Computed values

When BaSeCl [Immm] is calculated with DFT (PBEsol), the static k value is 7.7.
When MgBi<sub>2</sub>HfO<sub>6</sub> [R3] is calculated with DFT (PBEsol), the static k value is 39.2.
When LiCa4B3N6 [Im-3m] is calculated with DFT-LDA, the static k value is 13.6.
We ran DFT (PBEsol) on CsRbLi<sub>2</sub>Hg<sub>2</sub>Se<sub>4</sub> [Cmm2] and found that its static k value is 10.9.